Computed values

formula, case, functional, remark, areal density of contacts from the film's Hf to the electrode's Ni [per nm²], shortest length of contacts from the film's Hf to the electrode's Ni [Å], mean length of contacts from the film's Hf to the electrode's Ni [Å]
a shorted capacitor of polar (Pca21) Hf0.5Zr0.5O2 (001) between Ni(111) electrodes, "8 cation planes thick, ordered alloy, fcc Ni strained to fit the film, abrupt single-domain model, polarization counted from cubic fluorite, at the interface that the polarization points toward", r2SCAN+rVV10, not checked against measurements, 17.7, 2.54, 3.05